[DFT-r2SCAN] Sr2Pd2In in C2/c, No. 15, V(In)^{0}, In-rich: unrelaxed defect formation energy = 2.41 eV, total moment difference (final − initial) = 0.0 μB